Computed values

Formula	Space group	Case	Theory	eQV_zz/h at the ¹⁷O nucleus [MHz]	Voronoi spin population of the atom [electrons]
monoclinic HfO2	P21/c	Cr on Hf's site, charge 0, spin 1, about C1 symmetry, nucleus: O with 1 Cr at 1.89 Å and 2 Hf at 2.06 Å, 1.89 Å from the atom with the most spin	r2SCAN on HSE06 geometries	-3.26	0.034